Computed values

crystal & symmetry & method & 400–700 nm absorption cross section per volume of a sphere in water in the small-particle limit [μm²/μm³] & 700–1350 nm absorption cross section per volume of a sphere in water in the small-particle limit [μm²/μm³] \\
\hline
SnIn$_2$Au$_4$Sb & #69 & r²SCAN & 7.2 & 2.1 \\
Al$_3$Mn$_4$W & #123 & r²SCAN & 11 & 3.5 \\
CoTa$_4$Si & #124 & r²SCAN & 10 & 4.1 \\
Al$_2$ZnPtY & #107 & r²SCAN & 20 & 4.7 \\
SnIn$_2$ & #166 & r²SCAN & 4.6 & 1.7 \\
AuPt$_2$Sr$_3$ & #65 & r²SCAN & 22 & 7.7 \\
La7Pt5 & C2/m & r²SCAN & 27 & 5.6 \\
Zn$_6$CuLi & #25 & r²SCAN & 9.6 & 4.5 \\
NiV$_6$Sb & #200 & r²SCAN & 12 & 2.5 \\
InY$_3$N$_2$ & #194 & r²SCAN & 28 & 7.6 \\
Ir$_3$Rh$_3$Nb$_2$ & #47 & r²SCAN & 5.7 & 2.7 \\
BaTiSe2S & P4/mmm & r²SCAN+rVV10 & 29 & 3.4 \\
Ni$_3$Ta$_2$B$_2$ & #65 & r²SCAN & 13 & 3.8 \\
Y$_4$Si$_7$ & #25 & r²SCAN & 15 & 4.9 \\
Ir$_2$Sr & #194 & r²SCAN & 14 & 3.8 \\
CoMoHf$_2$ & #123 & r²SCAN & 13 & 5.3 \\
Al$_2$NiMn & #123 & r²SCAN & 18 & 6.9 \\
Ga$_2$Au$_9$La$_3$ & #71 & r²SCAN & 23 & 4.2 \\
TaNi6Ga & P-6m2 & r²SCAN & 11 & 3.4 \\
PtRhZr$_4$ & #65 & r²SCAN & 13 & 3.9 \\
LuNbB4 & P6/mmm & r²SCAN & 14 & 4.8 \\
Au$_3$MgBa$_2$Sb$_4$ & #115 & r²SCAN+rVV10 & 13 & 8.2 \\
CuGe2As3 & Imm2 & r²SCAN & 9.3 & 3.3 \\
RhCo$_2$YSi$_2$ & #74 & r²SCAN & 16 & 4.6 \\